formula, case, functional, remark, result
α-cristobalite SiO₂(101) surface with 4.9 single silanol groups per nm², "C atom (in C3H8ClOSi; bonded to 2 H, C and Si) of the adsorbed product of the step O-Si(nPr)Cl2* + H2O → O-Si(nPr)Cl(OH)* + HCl (earlier: Si(nPr)Cl3 binds at O-H and loses Cl as HCl), surface concentration Γ = 0.61 nm⁻²", PBEsol ΔSCF on r²SCAN+rVV10 geometries, not checked against measurements; the product may have lower forms, "core-level C 1s binding-energy shift (relative to C bonded to 2 H, C and Si in gaseous Si(nPr)Cl3) -0.69 eV"
bare Mo(110), "C atom (bonded to 3 H and N; one of 8 alike) of intact adsorbed Hf(NMe2)4, coverage 0.89 per nm²", RPBE ΔSCF on r²SCAN+rVV10 geometries, "not checked against measurements; the hole is probably overscreened in this small cell; a charge-transfer final state, so the main line may lie higher", C 1s core-level shift relative to C bonded to 3 H and N in gas-phase Hf(NMe2)4 (adsorbate-free surface's work function added) -0.01 eV
"Si(100)-2×1 surface saturated with H–Si–Si–OH dimers, all oriented the same way within a row", "C atom (in C5H8O2; bonded to 3 H and C; one of 2 alike) of reacted acetylacetone (enol) (inserted into a surface Si-Si bond), surface concentration Γ = 0.85 nm⁻²", HSE06 ΔSCF on r²SCAN+rVV10 geometries, not checked against measurements; other products may be lower, C 1s binding energy shift relative to C bonded to 3 H and C in gas-phase Hacac (1.50 Å from its heavy neighbor) -1.90 eV
amorphous HfO₂ with 6.7 OH groups/nm², "C atom (bonded to 2 H and 2 C) of intact adsorbed EtCOOH, surface concentration Γ = 0.84 nm⁻²", r²SCAN ΔSCF on r²SCAN+rVV10 geometries, "not checked against measurements; one small patch, and a learned potential made the glass", core-level C 1s binding-energy shift (relative to C bonded to 2 H and 2 C in gaseous EtCOOH) -0.87 eV; initial-state part of the C 1s shift (relative to C bonded to 2 H and 2 C in gaseous EtCOOH) 0.39 eV; final-state (screening) part of the C 1s shift (relative to C bonded to 2 H and 2 C in gaseous EtCOOH) -1.26 eV
0.25 ML O(fcc)/Ir(111)-(2×2), "C atom (bonded to H, O and 2 C) of intact adsorbed iPrOH, surface concentration Γ = 0.98 nm⁻²", PBEsol ΔSCF on r²SCAN+rVV10 geometries, not checked against measurements, "core-level C 1s binding-energy shift (relative to C bonded to H, O and 2 C in gaseous iPrOH, after adding the adsorbate-free surface's work function) -0.47 eV"
ruthenium (0001) bearing a complete H adlayer in the fcc positions, "C atom (in CH3O; bonded to 3 H and O) of reacted HCHO (turned into CH3O (with H from the slab, on Ru)), surface concentration Γ = 0.99 nm⁻²", PBEsol ΔSCF on r²SCAN+rVV10 geometries, not checked against measurements; other products may be lower, "C 1s XPS chemical shift vs. C bonded to 2 H and O in the free HCHO molecule, corrected by adding the work function of the surface without the adsorbate -3.61 eV"
bare α-Al2O3(0001), "C atom (bonded to H and 2 C) of intact adsorbed acetylacetone (enol), coverage 0.73 per nm²", r²SCAN ΔSCF on r²SCAN+rVV10 geometries, "not checked against measurements; at best metastable, as a reacted form is lower; less sure, as electrons probably drifted into a level that the hole pulls down", ΔEB(C 1s) relative to gas-phase acacH (C bonded to H and 2 C) 0.48 eV; final-state (screening) part of the C 1s shift (relative to C bonded to H and 2 C in gaseous Hacac) -1.05 eV